DFT results

DFT-HSE06 run on Ag2AuSn4 in C2/m finished: density of states within about 0.4 eV of the Fermi level = 0.350 states/eV per atom
DFT-PBEsol run on TiCo in Immm finished: density of states within about 0.4 eV of the Fermi level = 0.627 states/eV per atom